Simulation summary

According to r²SCAN, a Zn atom (bonded to 4 O; to 5 O without the defect; 2.24 Å from the defect) at an O vacancy (charge 0; the missing O was bonded to 1 In and 3 Zn; nearest metals In at 1.5 Å, Zn at 2.0 Å, Zn at 2.1 Å, Zn at 2.2 Å and Ga at 3.9 Å) in a-InGaZnO4 (remark: such values missed their lab check; a learned potential made the glass) has a ⁶⁷Zn quadrupolar coupling constant C_Q of -15.4 MHz and an electric field gradient asymmetry parameter of 0.77.
According to HSE06 on r2SCAN geometries, a Zn atom (bonded to 4 O; to 5 O without the defect; 2.25 Å from the defect) at an O vacancy holding one H (charge +1; as H on metal; the missing O was bonded to 2 In and 2 Zn; nearest metals In at 2.0 Å, Zn at 2.2 Å, In at 2.3 Å, Zn at 2.6 Å and In at 3.4 Å) in amorphous oxide with a metal composition of In:Ga:Zn = 4:2:3 (remark: such values missed their lab check; a learned potential made the glass; the sign means little, as η is near 1) has a ⁶⁷Zn quadrupolar coupling constant C_Q of -12.5 MHz.
According to r2SCAN with semicore states, a Zn atom (bonded to 5 O at 1.96 to 2.49 Å) in amorphous oxide with a metal composition of In:Ga:Zn = 2:1:2 (defect-free, quenched sample 4) (remark: such values missed their lab check; a learned potential made the glass) has a ⁶⁷Zn quadrupolar coupling constant C_Q of -21.2 MHz.
According to LAK on r2SCAN geometries, a Zn atom (bonded to 4 O at 1.96 to 2.00 Å) in amorphous Ga-Zn oxide (Ga:Zn = 1:5) (defect-free, quenched sample 1) (remark: such values missed their lab check; a learned potential made the glass) has a ⁶⁷Zn quadrupolar coupling constant C_Q of 16.0 MHz.
According to HSE06 on r2SCAN geometries, a Zn atom (bonded to 4 O at 1.93 to 2.03 Å) in amorphous oxide with a metal composition of In:Ga:Zn = 1:1:2 (defect-free, quenched sample 2) (remark: such values missed their lab check; a learned potential made the glass) has a ⁶⁷Zn quadrupolar coupling constant C_Q of 18.4 MHz.
At the r2SCAN with semicore states level, a Zn atom (bonded to 4 O at 1.87 to 2.05 Å) in amorphous InZnO_x (In/Zn = 1/3) (defect-free, quenched sample 3) (remark: such values missed their lab check; a learned potential made the glass) shows a ⁶⁷Zn quadrupolar coupling constant C_Q of -27.9 MHz.
At the HSE06 on r2SCAN geometries level, a Zn atom (bonded to 4 O; 3.13 Å from the defect) at interstitial H (charge -1; as H on metal; nearest metals Zn at 1.6 Å, Zn at 1.7 Å, Zn at 2.7 Å, Zn at 3.0 Å and Zn at 3.0 Å) in amorphous oxide with a metal composition of In:Ga:Zn = 1:3:6 (remark: such values missed their lab check; a learned potential made the glass; usually not the lowest form at this charge) shows a ⁶⁷Zn quadrupolar coupling constant C_Q of 12.7 MHz.
According to LAK on r2SCAN geometries, a Zn atom (bonded to 3 O; 3.77 Å from the defect) at interstitial H (charge +1; as a hydroxyl; nearest metals Ga at 2.4 Å, In at 2.7 Å, In at 2.7 Å, Ga at 2.9 Å and Ga at 3.1 Å) in amorphous oxide with a metal composition of In:Ga:Zn = 4:1:1 (remark: such values missed their lab check; a learned potential made the glass) has a ⁶⁷Zn quadrupolar coupling constant C_Q of 55.7 MHz.